DFT results

compound  space group  observed  functional  density [g/cm³]  energy above competing phases [meV/atom]  cohesive energy [eV/atom]  states at Fermi level [per eV per atom]
Zr2PbC  P63/mmc  density = 9.2 g/cm³ (M2AX (211 MAX phase), theoretical density from lattice parameters)  r²SCAN+rVV10  9.02  -35  6.51  0.41